Calculated properties

## Ru<sub>2</sub>Cr (C2/m), (100) surface plane, 9.3 Å film
r2SCAN meta-GGA results
mean nearest-neighbour (NN) spacing: 2.479 Å
slab thickness d between the centres of the outermost atoms: 7.752 Å
minimum distance between any two atoms: 2.418 Å